Computed values

Formula & Case & Method & Remark & E$_{vf}$ of Ru [eV] \\
\hline
Ru self-diffusion along the coincidence interface of Ru(0001) with bcc Ta(110) & near-coincidence match 6:5, rotated through 19.5°, Ta layer strained in plane by 0.2% and -1.8% & RPBE & the same calculation in r2SCAN missed its lab check; an idealized interface; metastable, as the host can rebuild around the defect & 1.86 \\